First-principles data

GaNb6Ti2B7 (Fmm2), dopant pair: middle / DFT-r2SCAN / lattice constant a: 6.675 Å / lattice constant b: 12.78 Å / lattice constant c: 17.74 Å / shortest distance between the two Ga atoms: 3.020 Å
CrW3B4 (P1) / DFT-r2SCAN / lattice constant a: 3.072 Å / lattice constant b: 3.086 Å / lattice constant c: 8.599 Å
AgSrO2 (P4/mmm), point defect N_O, on 1 of 16 sublattice sites / DFT-PBEsol / lattice constant a: 4.164 Å / lattice constant c: 3.355 Å / mean distance from the doped site to its 2 nearest neighbours: 2.032 Å / change in volume per atom: 0.232 %
Au6Sr2Ge3 (P31m) / DFT-r2SCAN / lattice constant a: 7.814 Å / lattice constant c: 4.552 Å